Calculated properties

1. Sr2RuGa in R3m, at 1.5 GPa: DFT-PBEsol average volume per atom 29.9 Å3/atom
2. In2Sc3N5 in C2/m: LC-ωPBE average volume per atom 11.6 Å3/atom
3. trigonal Pt3Se4Te2 in P3m1, trigonal, +0.8% [11-20] uniaxial strain: rVV10 average volume per atom 23.2 Å3/atom
4. Ta4Pt3 in P6/mmm, on the lattice of Ta4Co3: MS-PBEl (remark: doubtful) electronic DOS in a window of about ±0.2 eV centered on the Fermi energy 0.436 states/eV per atom